compound  space group  case  theory  remark  result
Mg3Ir2ZnSi2  P3m1  neutral Mg-on-Ir antisite (site 2 of 2), 32-atom cell  r2SCAN meta-GGA  -  avg. 1NN radial relaxation around the defect (+ outward, − inward) 0.158 Å; greatest distance moved by any host atom 0.159 Å
Ti2Ta5Nb  I4/mmm, No. 139  V_Ta^{×} (next to 8 Ta), 32-atom simulation cell  r2SCAN meta-GGA  -  avg. 1NN radial relaxation around the defect (+ outward, − inward) -0.186 Å; greatest distance moved by any host atom 0.189 Å
YbSi3  I4/mmm, No. 139  V_Yb^{×} (12-fold site), 64-atom simulation cell  r2SCAN meta-GGA  -  avg. 1NN radial relaxation around the defect (+ outward, − inward) -0.079 Å; greatest distance moved by any host atom 0.088 Å
Ti2RhSi2  P4/mbm, No. 127  V_Rh^{×}, 30-atom simulation cell  r2SCAN meta-GGA  -  avg. 1NN radial relaxation around the defect (+ outward, − inward) -0.099 Å; greatest distance moved by any host atom 0.101 Å
ZrTiAs2Te2  Imm2, No. 44  Zr_Ti^{×}, 30-atom simulation cell  r2SCAN meta-GGA  -  avg. 1NN radial relaxation around the defect (+ outward, − inward) 0.055 Å; greatest distance moved by any host atom 0.078 Å
FeNiAu2  P4mm, No. 99  V_Au^{×} (next to 8 Au, 1 Fe and 4 Ni), 32-atom simulation cell  GGA-PBEsol  -  avg. 1NN radial relaxation around the defect (+ outward, − inward) -0.053 Å; greatest distance moved by any host atom 0.126 Å
Ca3Ga4Al2  C2/m, No. 12  V_Ga^{×} (4-fold site), 27-atom simulation cell  r2SCAN meta-GGA  -  avg. 1NN radial relaxation around the defect (+ outward, − inward) 0.138 Å; greatest distance moved by any host atom 0.490 Å
RhPdGa  I4mm, No. 107  Pd_Ga^{×}, 27-atom simulation cell  r2SCAN meta-GGA  doubtful: the result may have an error that comes from the set-up or the analysis  avg. 1NN radial relaxation around the defect (+ outward, − inward) 0.017 Å
SrLa2HfO6  R3, No. 146  V_La^{×} (site 1 of 2), 40-atom simulation cell  r2SCAN meta-GGA  -  avg. 1NN radial relaxation around the defect (+ outward, − inward) 0.428 Å; greatest distance moved by any host atom 0.479 Å
Ga6Al2As7Sb  Pmm2  neutral Al vacancy, 32-atom cell  r2SCAN meta-GGA  -  avg. 1NN radial relaxation around the defect (+ outward, − inward) -0.104 Å; greatest distance moved by any host atom 0.178 Å
RuPd5GeSi2  Amm2, No. 38  V_Si^{×}, 36-atom simulation cell  r2SCAN meta-GGA  -  avg. 1NN radial relaxation around the defect (+ outward, − inward) 0.002 Å; greatest distance moved by any host atom 0.717 Å
Y2Pd3RhGe4  P-4m2, No. 115  Pd_Ge^{×} (site 2 of 3), 40-atom simulation cell  r2SCAN meta-GGA  -  avg. 1NN radial relaxation around the defect (+ outward, − inward) -0.001 Å; greatest distance moved by any host atom 0.196 Å
CrGeO4  I41md, No. 109  V_O^{×} (next to 2 Cr and 1 Ge), 36-atom simulation cell  r2SCAN meta-GGA  -  avg. 1NN radial relaxation around the defect (+ outward, − inward) 0.213 Å; greatest distance moved by any host atom 0.272 Å
Ba2AlTe4  P21/m, No. 11  V_Ba^{×} (9-fold site), 28-atom simulation cell  r2SCAN meta-GGA  -  avg. 1NN radial relaxation around the defect (+ outward, − inward) 0.065 Å; greatest distance moved by any host atom 0.936 Å
Ca4Al3Si  Pmm2, No. 25  V_Ca^{×} (next to 3 Al and 4 Si), 32-atom simulation cell  r2SCAN meta-GGA  -  avg. 1NN radial relaxation around the defect (+ outward, − inward) 0.021 Å; greatest distance moved by any host atom 0.198 Å
CdGa2SiO6  P-3m1, No. 164  Ga_Si^{×}, 40-atom simulation cell  r2SCAN meta-GGA  -  avg. 1NN radial relaxation around the defect (+ outward, − inward) 0.134 Å; greatest distance moved by any host atom 0.154 Å
InGaSe2  P3m1, No. 156  V_Se^{×} (site 4 of 4), 32-atom simulation cell  rev-vdW-DF2  -  avg. 1NN radial relaxation around the defect (+ outward, − inward) 0.253 Å; greatest distance moved by any host atom 0.932 Å
Cd8SSeTe6  R3m  neutral Cd vacancy (site 5 of 8), 48-atom cell  r2SCAN meta-GGA  -  avg. 1NN radial relaxation around the defect (+ outward, − inward) -0.253 Å; greatest distance moved by any host atom 0.269 Å
ZrIn2Ga  I4/mmm, No. 139  V_Zr^{×}, 36-atom simulation cell  r2SCAN meta-GGA  -  avg. 1NN radial relaxation around the defect (+ outward, − inward) -0.061 Å; greatest distance moved by any host atom 0.086 Å
La4AsTe3  R-3m, No. 166  V_Te^{×} (site 2 of 2), 32-atom simulation cell  r2SCAN meta-GGA  -  avg. 1NN radial relaxation around the defect (+ outward, − inward) -0.025 Å; greatest distance moved by any host atom 0.085 Å
Sc4ZrCu5  P4/mmm  neutral Zr-on-Sc antisite (site 1 of 2), 40-atom cell  r2SCAN meta-GGA  -  avg. 1NN radial relaxation around the defect (+ outward, − inward) 0.016 Å; greatest distance moved by any host atom 0.276 Å
Ti2Mo4Si5  C2/c  neutral Mo vacancy (8-fold site), 44-atom cell  r2SCAN meta-GGA  -  avg. 1NN radial relaxation around the defect (+ outward, − inward) -0.100 Å; greatest distance moved by any host atom 0.233 Å
BaSr2Ag6  P6/mmm, No. 191  V_Sr^{×}, 27-atom simulation cell  r2SCAN meta-GGA  -  avg. 1NN radial relaxation around the defect (+ outward, − inward) 0.022 Å; greatest distance moved by any host atom 0.040 Å
ZrTa3Al2C2  P3m1  neutral Zr vacancy, 32-atom cell  r2SCAN meta-GGA  -  avg. 1NN radial relaxation around the defect (+ outward, − inward) 0.052 Å; greatest distance moved by any host atom 0.064 Å